Formula  Case  Method  Remark  ¹⁴N isotropic hyperfine coupling constant [MHz]  ¹⁴N anisotropic hyperfine constant b (A∥ = a + 2b) [MHz]
beta-Si3N4  O in an interstitial position paired with a vacancy on the Si sublattice, charge +3, spin 1/2, about C1 symmetry, nucleus: N with 1 O at 1.41 Å and 2 Si at 1.72 to 1.74 Å, 2.26 Å from the atom with the most spin  r2SCAN on HSE06 geometries  in a test radical the isotropic part was over 25% off the all-electron value  6.34  1.24